WC gives ScPtCuZn in I-4m2 (with the lattice vectors of ScPtPdZn) a density of states within about 0.2 eV of the Fermi level of 0.610 states/eV per atom and a mean Fermi velocity of 4.426 10⁵ m/s.
TM predicts that La2Rh2AlSi in P4mm has a density of states within about 0.2 eV of the Fermi level of 0.451 states/eV per atom.
r2SCAN meta-GGA gives VGe2 in I4/mmm a density of states within about 0.2 eV of the Fermi level of 0.408 states/eV per atom, a mean Fermi velocity of 5.188 10⁵ m/s, a Drude plasma energy (mean over directions) of 4.729 eV, a Drude plasma energy (in the basal plane) of 5.077 eV, a Drude plasma energy (along c) of 3.942 eV and a resistivity times mean free path, ρλ (mean over directions) of 12.79 10⁻¹⁶ Ω m².
r²SCAN+D3(BJ) predicts that Mg2B in R-3m has a density of states within about 0.2 eV of the Fermi level of 0.290 states/eV per atom, a Drude plasma energy (mean over directions) of 5.919 eV, a Drude plasma energy (in the basal plane) of 6.280 eV, a Drude plasma energy (along c) of 5.124 eV, a resistivity times mean free path, ρλ (mean over directions) of 13.51 10⁻¹⁶ Ω m² and a resistivity times mean free path, ρλ (in the basal plane) of 12.47 10⁻¹⁶ Ω m².
rSCAN predicts that Ti2PdAu in Fm-3m (with the lattice vectors of Sc2PdAu) has a density of states within about 0.2 eV of the Fermi level of 1.056 states/eV per atom, a mean Fermi velocity of 3.210 10⁵ m/s, a spin polarisation near the Fermi level of 33.48 % and a largest spin moment on one atom of 0.818 μB.
DFT-LDA predicts that Ti2Hf3WC3 in P3m1 has a density of states within about 0.2 eV of the Fermi level of 0.781 states/eV per atom.
DFT-LDA predicts that Mg2NiAu in Fm-3m (with the lattice vectors of Mg2NiCu) has a density of states within about 0.2 eV of the Fermi level of 0.372 states/eV per atom, a mean Fermi velocity of 8.901 10⁵ m/s and a largest spin moment on one atom of 0.000 μB.
LDA (VWN) predicts that Fe6ZnGe in P4/mmm has a density of states within about 0.2 eV of the Fermi level of 0.603 states/eV per atom, a spin polarisation near the Fermi level of -10.99 % and a largest spin moment on one atom of 2.394 μB.
HSE06 hybrid DFT gives RhCo7 in Fm-3m (with the lattice vectors of RhCu7) (remark: doubtful: the run may have ended in a false, metastable or unconverged electronic or spin state) a density of states within about 0.2 eV of the Fermi level of 0.463 states/eV per atom, a spin polarisation near the Fermi level of -56.05 % and a largest spin moment on one atom of 2.092 μB.
LDA (VWN) predicts that Ag3CuAl4 in P4/mmm has a density of states within about 0.2 eV of the Fermi level of 0.373 states/eV per atom.
OFR2 gives Sr2Mg2PdPtSi4 in C222 a density of states within about 0.2 eV of the Fermi level of 0.320 states/eV per atom.
HSE06 hybrid DFT gives Mg2RuSn in P6_3/mmc (with the lattice vectors of Mg2RuGa) a density of states within about 0.2 eV of the Fermi level of 0.481 states/eV per atom.